beta-MoSi2 in P6222, (0001) surface, 13.1 Å film | PBEsol | E_vac − E_F: 4.26 eV; vs lab value: MoSi2 (I4/mmm): work function 4.73 eV
ordered CsPbI1.5Cl0.5Br in Fmmm | HSE06@PBE | computed E_g: 1.76 eV
ordered Bi2S0.5Se1.5Te in C2/m, two-dimensional structure, 1L | PBE+D4 | cleavage energy: 0.38 J m-2
Sr2CaMgF8 in I4/mmm | PBE | m_e*: 0.56 m_0
Ni2AuAg in C2/m | PET-OMat-S (machine-learned potential) (remark: without LO-TO splitting) | highest Γ-point phonon frequency: 235 cm-1
NbVO5 in Pnma, Sn-on-vanadium substitution (Sn_V), 1/4 substitution | r2SCAN | computed widest gap in the density of states around E_F: 2.335 eV | computed highest occupied to lowest unoccupied eigenvalue gap: 0.000 eV
InGaS3 in R3c | PBE | enthalpy of formation: -0.51 eV/atom
wurtzite aluminum nitride(10-10) slab in P63mc, 10.8 Å thick | revTPSS | EA: 2.85 eV; vs lab value: AlN (P63mc): electron affinity 1.9 eV
Mg5In in P-62m, (10-10) surface, 4.8 Å film | PBE (remark: doubtful) | mean density of states in a window of roughly ±0.2 eV centred on E_F: 0.724 states/eV per atom
Si3C in C2/m, B-on-C substitution (B_C), dopant: B, 12.5% | revPBE | mean density of states in a window of roughly ±0.4 eV centred on E_F: 0.096 states/eV per atom
ordered Hf0.5Zr0.5N(001) slab in I41/amd, 9.1 Å thick | rev-vdW-DF2 | E_vac − E_F: 2.50 eV
BaPbTi2O6 in Imm2 | SevenNet-l3i5 (machine-learned potential) | enthalpy of formation: -2.70 eV/atom
ordered SnSe0.2Te0.8(11-20) slab in R-3m, 8.8 Å thick | r2SCAN | EA: 3.95 eV
Pt2PBr in R3m, sheet, 3 layers | PBE+D3(BJ) (remark: doubtful: the gap is so narrow that the bands may be crossed or inverted) | computed smallest valence-to-conduction band gap at the same k-point: 0.654 eV
ordered In0.25Ga0.75Sb(11-20) slab in R3m, 6.7 Å thick | LDA | EA: 4.57 eV
ordered InGa0.5Al0.5O3 in R3, Sn-on-Ga substitution (Sn_Ga), 1/4 substitution | PBE | unit-cell parameter a: 5.314 angstrom | c-axis length: 13.91 angstrom | doped-site bond distance d_avg, averaged over the 6 nearest neighbours: 2.116 angstrom | volumetric strain based on volume per atom: 2.752 %
O3-sodium cobalt oxide(11-20) slab, 8.7 Å thick | r2SCAN | IP: 3.51 eV
NbMoCN in P3m1, Sb-on-Mo substitution (Sb_Mo), dopant: Sb, 25% | WC | mean density of states in a window of roughly ±0.4 eV centred on E_F: 0.438 states/eV per atom
ordered Hf0.5Zr0.5Sn2S4Se2 in Cm | rev-vdW-DF2 (remark: doubtful: it includes the strain energy of another functional's geometry) | enthalpy of formation: -0.76 eV/atom
ordered TiSi0.75Ge0.25 in Fmmm, As-on-Si substitution (As_Si) (next to 2 Ge, 2 Si and 8 Ti), dopant: As, 8.33% | PBEsol | mean density of states in a window of roughly ±0.4 eV centred on E_F: 0.630 states/eV per atom
ordered Sn0.125Ge0.875S0.125Se0.875 in Pm, neutral Ge self-interstitial (Ge_i), 32-atom supercell | HSEsol (remark: doubtful: the step to a band edge, which was taken from another method's bands, may not hold here) | computed highest occupied to lowest unoccupied eigenvalue gap: 0.000 eV
Li2AuAlAs2 in R3m | revPBE+D3(BJ) (remark: doubtful: it includes the strain energy of another functional's geometry) | enthalpy of formation: -0.42 eV/atom
ordered Sc0.5In0.5N in P-1, neutral Sc vacancy (V_Sc) (site 1 of 2), 24-atom supercell | PBEsol (remark: doubtful: it relaxed to a cell whose proportions differ from the given one's by over 8%) | total magnetic moment per cell: 1.605 μ_B | maximum spin magnetic moment on a single atom: 0.148 μ_B
ordered In0.5Al0.5N(110) slab in I-42d, 10.0 Å thick | PBEsol | EA: 4.36 eV
1T-CrTe2 in P-3m1, sheet, 2 layers | vdW-DF-C09 | computed E_g: 0.00 eV
Co3Ni3P4 in Pmm2, neutral P vacancy (next to 4 Co and 3 Ni), 30-atom cell | r2SCAN (remark: doubtful: the average over energy may be far from the value at the Fermi level itself, and can even change the other way) | mean density of states in a window of roughly ±0.4 eV centred on E_F: 0.344 states/eV per atom
wurtzite zinc sulphide(10-10) slab, 10.0 Å thick | PBE | mean NN distance: 2.296 angstrom | vertical distance between the film's topmost and bottommost nuclei: 8.107 angstrom | minimum nearest-neighbour distance: 2.225 angstrom
Ga2Al2GeO8 in C2/m, neutral O vacancy (V_O) (next to 2 Al and 1 Ge), vs. pure elements, 39 atoms/cell | LDA (remark: doubtful: it includes the strain energy of another functional's geometry) | formation enthalpy: 5.84 eV
NbSiC2 in P63mc | PET-MAD-S 1.6 (machine-learned potential) | lowest optical phonon frequency at Γ (imaginary shown as negative): 88.26 cm-1
ordered Mg1.5Zn0.5Si0.5Ge0.5O4 in P3m1 | PBEsol (remark: doubtful) | average distance d_avg from Ge to the 4 nearest atoms: 1.776 angstrom
HfBiZn in P4/mmm, (110) surface, 6.8 Å film | PBEsol (remark: doubtful: the cells may differ in a second way, such as a distortion that only some of them made, so their differences needn't come from the stated change) | specific surface energy: 0.84 J m-2
HfWCN in P31m | r2SCAN | enthalpy of formation: -0.67 eV/atom